Calculated properties

Q: What does ωB97X-D3(BJ) give for the gas-phase reaction between Si(CH₃)₄ and atomic H yielding Si(CH₂)(CH₃)₃ and H₂ by abstraction?
A: The new H-H bond length (product 2) is 0.76 angstrom and the second-product Mayer bond order for the new H-H bond is 1.00.

Q: What does r²SCAN give for Co at an interstitial site in cubic Dy₂O₃ (remark: a lower state may be missing; 4f moments left out)?
A: The unpaired electron number in the q = +4 state is 1, the unpaired electron number in the q = +3 state is 0.0, the unpaired electron number in the q = +2 state is 3, the unpaired electron number in the q = +1 state is 2, the unpaired electron number in the q = -1 state is 0.0 and the on-site magnetic moment of Co in the +4 charge state, integrated over the PAW sphere is 1.01 μ_B.

Task: estimate the HSE result for a substitutional O impurity at the N site next to a substitutional Ge impurity at the Al site in AlN (charge +1, spin 1/2, about Cs symmetry, nucleus: N with 1 Ge at 1.90 Å and 3 Al at 1.90 to 1.93 Å, 1.9 Å from the atom with the most spin) (remark: this charge is never the stable one).
Answer: PAW-sphere p spin population of the atom 0.067 electrons

Q: What does GGA-PBEsol give for the Si-doped Σ27(115)[1-10] STGB in fcc Cu (solute concentration at the boundary of 1 atom/1.00 nm²) (remark: the same calculation in r2SCAN missed its lab check)?
A: The segregation energy at the most stable site, relative to a substitutional site in bulk Cu (negative = favorable segregation) is -0.13 eV.

Task: estimate the harmonic transition-state theory on RPBE//rev-vdW-DF2 result for breakdown of Mo(CH₂CHCH₂)₄* into Mo(CH₂CHCH₂)₃* and CH₂CHCH₂* on an Mo(110) surface carrying a preadsorbed H layer of 11.4 atoms per nm² (simulation cell of 1.75 nm² in the surface plane) (remark: any barrier to entering the layer is left out; may be too fast, as any rise to the separated fragments isn't counted).
Answer: log10 of the unblocked reaction probability per gas-surface encounter at 300 °C (no blocking by the layer) -16.1

Q: What does r²SCAN give for an O atom (bonded to 3 In and 1 Ga; 3.06 Å from the defect) at interstitial H (charge -1; as H on metal; nearest metals Ga at 1.7 Å, In at 1.9 Å, Ga at 3.1 Å, Ga at 3.2 Å and In at 3.2 Å) in amorphous indium-gallium oxide (1:2 In:Ga) (remark: such values missed their lab check; a learned potential made the glass; usually not the lowest form at this charge; includes a lasting rearrangement of the glass)?
A: The ¹⁷O quadrupolar coupling constant C_Q is -1.05 MHz and the quadrupole asymmetry parameter η is 0.46.

Q: What does DD-PBE0 + transition-state theory with r2SCAN prefactors give for H_i in a-In-Sn-Zn-O (In:Sn:Zn = 4:1:1) (sample #4, 150 atoms) (remark: a learned potential made the glass; the activation energy is too high, to judge by measurements on In-Ga-Zn oxides)?
A: The log₁₀ D_q (cm² s⁻¹), q = +1, at 100 °C is -17.2, the log₁₀ D_q (cm² s⁻¹), q = +1, at 200 °C is -13.8, the log₁₀ D_q (cm² s⁻¹), q = +1, at 300 °C is -11.6 and the log₁₀ D_q (cm² s⁻¹), q = +1, at 400 °C is -10.1.

Task: estimate the r2SCAN+rVV10 result for a shorted capacitor of wurtzite Zn0.67Mg0.33O (0001) between B-ended ZrB2(0001) electrodes (8 cation planes thick, ordered alloy with zigzag chains of the rarer cation, AlB2-type ZrB2 strained to fit the film, abrupt single-domain model, at the interface that the polarization points toward) (remark: not checked against measurements).
Answer: number of contacts per unit area between film Zn and electrode B atoms 7.3 per nm², d_min(Zn_film–B_electrode) 2.20 angstrom, average Zn–B contact length (Zn in the film, B in the electrode) 2.20 angstrom, number of contacts per unit area between film Mg and electrode B atoms 3.7 per nm², d_min(Mg_film–B_electrode) 2.39 angstrom and average Mg–B contact length (Mg in the film, B in the electrode) 2.39 angstrom

Task: estimate the HSE result for a substitutional Zn impurity at the Sn site next to a substitutional Ta impurity at the Sn site in rutile SnO₂ (charge +1, spin 1, about C1 symmetry, nucleus: O with 2 Sn at 2.19 to 2.21 Å and 1 Zn at 2.22 Å, 2.88 Å from the atom with the most spin).
Answer: isotropic hyperfine interaction with the oxygen-17 nucleus -25.3 MHz, axial component of the ¹⁷O hyperfine tensor, (A∥ − A_iso)/2 -66.7 MHz, C_Q(¹⁷O) -13.7 MHz, η 0.06, N↑ − N↓ in the atom's Voronoi cell 0.930 electrons and integrated s spin density inside the atomic PAW sphere 0.013 electrons

Q: What does r2SCAN+rVV10//rev-vdW-DF2 give for the elementary step SiH(CH₃)₃* → Si(CH₃)₃* + H* on Cl-covered Ir(111) with 7.8 preadsorbed Cl atoms per nm² (simulation cell of 1.03 nm² in the surface plane) (remark: the same calculation in rev-vdW-DF2 missed its lab check on clean surfaces' barriers; the search may have missed a lower arrangement of the layer)?
A: The forward barrier E_a,fwd, referenced to the adsorbed reactant is 0.26 eV.

Q: What does HSE give for a Si-on-Hf antisite defect next to a Si-on-Hf antisite defect in zircon-type HfSiO₄ (charge +3, spin 3/2, about C1 symmetry, nucleus: Si with 4 O at 1.60 to 1.67 Å, part of the defect, 4.03 Å from the atom with the most spin) (remark: the isotropic part lacks core polarization)?
A: The weakest principal silicon-29 hyperfine coupling is -0.25 MHz, the median-magnitude eigenvalue of A(²⁹Si) is 0.26 MHz and the ²⁹Si A-tensor eigenvalue of greatest magnitude is 0.30 MHz.

Task: estimate the rev-vdW-DF2 result for SiH₂CH₃/NiSi(111) (Ni/Si termination, acac precoverage 1.9 × 10¹⁴ cm⁻²) (1.54 nm² cell, acac: acetylacetonate) (remark: this method missed its lab check on clean surfaces).
Answer: energy of formation from CH₄(g), SiH₄(g) and H₂(g) -0.56 eV

Q: What does GGA-PBEsol give for the band of the C-C stretch of CH bonded to two C and W (mixed with the bend of CH bonded to two C and three W; the lower in wavenumber of 2 such; 2 modes per cell) at the reacting site after the step RuCp2 → Ru(C5H5)* + C5H5* on bare W(110) (1.1 nm² cell) (remark: such values missed their lab check in r2SCAN+rVV10; the product may have lower forms)?
A: The ω_harm (intensity-weighted mean) is 941 1/cm.

Task: estimate the r2SCAN+rVV10 result for the oxygen vacancy (V_O) close to the interface of SnO(001) with amorphous Al₂O₃ (d = 7.6 Å from interface 2 into SnO, NN: 4 Sn) (remark: one site in one model; not converged with the cell's size; the same calculation in HSE06 missed its lab check).
Answer: defect effective U parameter centered on charge state +1 0.21 eV

Q: What does rev-vdW-DF2 give for HfCp(NMe2)3 on bare Ta(110) (coverage 0.81 × 10¹⁴ cm⁻², molecular state) (remark: partly dissociated, with a bond stretched by over 18%)?
A: The d_min(Hf_ads-Ta_surf) is 3.06 angstrom.

Q: What does r²SCAN give for one B atom captured by the Hf monovacancy in HfC (space group Fm-3m) (remark: not checked against measurements; the lone vacancy reconstructs, with host C displaced off the lattice sites)?
A: The base-10 logarithm of the number of vacancies per host atom needed to bind half of the boron atoms at 100 °C is -67.0, the base-10 logarithm of the number of vacancies per host atom needed to bind half of the boron atoms at 400 °C is -37.1 and the base-10 logarithm of the number of vacancies per host atom needed to bind half of the boron atoms at 800 °C is -23.2.

Q: What does HSE06-D3(BJ)//r2SCAN+rVV10 with a CCSD(T) cluster correction give for the etch step (*O)SiF3 + H2O(g) + H2O(g) → *OH + H2O(g) + SiF3(OH)(g) (H2O breaking the last Si-O back bond, with a second H2O as the proton's relay; once the site has reacted with 2 HF) on α-cristobalite SiO2(101) with 4.9 single silanols per nm² (1.63 nm² cell) (remark: not checked against measurements)?
A: The energy of co-adsorption of both molecules prior to reaction (exothermic negative) is -1.31 eV, the reaction energy ΔE_r (free reactants → free products) is 0.25 eV, the reaction energy from separated reactants to adsorbed products is -0.85 eV and the desorption energy E_des of both gas-phase products is 1.10 eV.

Task: estimate the HSE06-D3(BJ)//r2SCAN+rVV10 result for the reaction O-H* + InMe2(OiPr) → O-InMe(OiPr)* + CH4 (first ligand exchange) on bixbyite In₂O₃(111) ALD starting surface with 3.4 bridging hydroxyls (OH) per nm² (1.78 nm² slab cell) (remark: r2SCAN+rVV10 missed its lab check on barriers).
Answer: activation barrier relative to the adsorbed state 1.61 eV, ΔE‡ measured from the infinitely separated reactants -1.20 eV and reverse activation energy from the adsorbed products 1.41 eV

Task: estimate the r2SCAN+rVV10 result for the reaction B-O + H2 → B-H + H-O of one molecule with one B-O bond in borosilicate glass with a 4:15 molar ratio of boron to silicon (model composition Si₃₀B₈O₇₂) (at a single typical bond 1.36 Å long, where the attacked boron has 3 B–O bonds and the leaving oxygen has 1 O–B and 1 O–Si bonds 149° apart) (remark: the glass is a bond-switching model).
Answer: calculated band gap E_g at Γ of the pristine host (no molecule present) 6.21 eV, calculated HOMO–LUMO gap of the reactant-complex cell at Γ 6.27 eV, calculated Γ-point band gap of the cell at the transition state 6.17 eV and calculated zone-centre energy gap of the cell at the product geometry 6.08 eV

Task: estimate the r²SCAN result for InN (space group P6₃mc) (WZ, [0001] tension, other σ_ij = 0).
Answer: Cauchy stress at 20% tensile strain 21.6 GPa

Task: estimate the r2SCAN on HSE06 geometries result for Cl on O's site next to Li on Ga's site in β-Ga2O3 (space group C2/m) (charge +1, spin 1, on the Ga site with 4 O at a mean 1.84 Å and the O site with 3 Ga at a mean 1.91 Å, about Cs symmetry, nucleus: Ga with 4 O at 1.83 to 1.86 Å, 3.19 Å from the atom with the most spin, mean of 2 alike).
Answer: e²qQ/h for ⁶⁹Ga 17.8 MHz and N↑ − N↓ in the atom's Voronoi cell -0.003 electrons

Task: estimate the r2SCAN on HSE06 geometries result for a substitutional Mg impurity at the Zr site next to a substitutional C impurity at the O site in baddeleyite (ZrO₂) (charge 0, spin 1, on the O site with 3 Zr at a mean 2.09 Å, about C1 symmetry, nucleus: O with 3 Zr at 2.03 to 2.13 Å, 2.76 Å from the atom with the most spin).
Answer: N↑ − N↓ in the atom's Voronoi cell 0.038 electrons

Task: estimate the r²SCAN result for Ti_W in a-W₅₀Si₂₀N₃₀ (arithmetic mean over sites) (remark: not checked against measurements; a learned potential made the glass; some hops don't start from their lowest state; sites were chosen for an easy hop of the host's atom).
Answer: attractive interaction energy with a neighbouring W vacancy (negative if repulsive) 0.25 eV and E_a(vacancy hop) − E_a(W self-hop), from barrier difference minus vacancy binding -0.69 eV

Task: estimate the rev-vdW-DF2//r2SCAN+rVV10 result for the reaction 1/2 O2(g) → O(surface) on Ge(100)-(2×1) with singly H-capped dimer atoms and 12.5 O/nm² adsorbed (lateral cell area of 1.28 nm²) (remark: r2SCAN+rVV10 missed its lab check on metals; a rebuilt layer, which a real surface needn't reach).
Answer: avg. reaction energy, zero to current coverage -2.64 eV and avg. reaction energy, initial coverage 6.2 nm⁻², final coverage as stated -2.66 eV

Q: What does GGA-PBEsol give for an isolated Au adatom on Al(110) (remark: the same calculation in r2SCAN+rVV10 missed its lab check on barriers)?
A: The E_a for hopping along the fast-diffusion direction is 0.623 eV, the activation energy for adatom hopping in the second easiest direction is 1.168 eV and the E_exch, barrier for swapping with a top-layer atom is 0.460 eV.

Q: What does DD-PBE0 on HSE06 geometries give for Cu at an interstitial site next to a substitutional Sr impurity at the Hf site in monoclinic HfO₂ (charge +2, spin 1/2, about C1 symmetry, nucleus: Hf with 7 O at 2.01 to 2.45 Å, 2.04 Å from the atom with the most spin) (remark: the isotropic part lacks core polarization)?
A: The ¹⁷⁷Hf isotropic hyperfine parameter a_iso is -22.9 MHz and the dipolar ¹⁷⁷Hf hyperfine coupling constant T (A∥ = a_iso + 2T) is -0.95 MHz.

Q: What does DD-PBE0 on HSE06 geometries give for a N-on-O antisite defect next to a N-on-O antisite defect in sinoite (Si₂N₂O) (charge -1, spin 1/2, about Cs symmetry, nucleus: N with 3 Si at 1.72 to 1.73 Å, 2.65 Å from the atom with the most spin, mean of 2 alike) (remark: this charge is never the stable one)?
A: The isotropic part of the nitrogen-14 hyperfine tensor is 8.88 MHz, the ¹⁴N anisotropic hyperfine constant b (A∥ = a + 2b) is 2.68 MHz, the ¹⁴N quadrupole coupling constant e²qQ/h is -1.99 MHz and the N↑ − N↓ in the atom's Voronoi cell is 0.045 electrons.

Task: estimate the HSE result for Zr on In's site next to a vacancy of In in zinc-blende InP (space group F-43m) (in the lowest form on its migration path) (remark: the same calculation in r2SCAN missed its lab check).
Answer: relaxation volume ΔV_rel of the -2 charge state, Fermi energy at the valence band edge -16.1 Å3 and V_rel (q = -2, E_F = CBM) -44.5 Å3

Q: What does HSE give for a substitutional Si impurity at the Hf site next to a substitutional C impurity at the O site in HfZrO₄ (space group Pc) (polar orthorhombic phase, Hf and Zr in alternate (001) planes, charge +1, spin 1/2, on the O site with 2 Hf and 1 Zr at a mean 2.11 Å, about C1 symmetry, nucleus: O with 1 Si at 1.66 Å and 2 Zr at 2.10 to 2.20 Å, 2.76 Å from the atom with the most spin)?
A: The isotropic hyperfine interaction with the oxygen-17 nucleus is -12.2 MHz, the axial component of the ¹⁷O hyperfine tensor, (A∥ − A_iso)/2 is -4.19 MHz, the C_Q(¹⁷O) is -2.26 MHz, the η is 0.87, the N↑ − N↓ in the atom's Voronoi cell is 0.027 electrons and the integrated s spin density inside the atomic PAW sphere is 0.001 electrons.

Q: What does r2SCAN+rVV10 give for the reaction Si-OH + HBr → Si-Br + H2O of one molecule with one Si-OH bond in a-SiO₂ (1 OH per 6 Si, Si₃₆O₇₅H₆ supercell) (for cleavage of one typical Si–O bond of length 1.61 Å, Si center bound to 4 O, departing O bound to 1 H and 1 Si, Si–O–H angle 120°) (remark: not checked against measurements; the glass is a bond-switching model)?
A: The ΔE(free molecule + empty glass → pre-reaction complex) is 0.79 eV.

Task: estimate the rev-vdW-DF2 result for the reaction Ru(dmbd)(CO)3* → Ru(CH3C(CH2)C(CH2)CH2)(CO)3* + H* on Ru(10-15) precovered with 5.9 O per nm² (1.69 nm² cell, dmbd: 2,3-dimethylbutadiene) (remark: this method missed its lab check on clean surfaces' barriers; the barrier may be too high, as the path starts above the reactants' lowest state; the layer rearranges into a higher form than its reference, and a lower one may exist; the search may have missed a lower arrangement of the layer; the clean surface was searched harder than the layer; it binds differently on the clean surface).
Answer: ΔE_a,app (covered − clean), with gas-phase reference states 2.34 eV

Q: What does rev-vdW-DF2 give for CH3NH2 adsorbed on Al-terminated NiAl(100) (remark: this method missed its lab check on binding energies)?
A: The G_ads (harmonic), 10 Pa, 200 °C is -0.21 eV, the G_ads (harmonic), 10 Pa, 300 °C is 0.04 eV and the G_ads (harmonic), 10 Pa, 400 °C is 0.28 eV.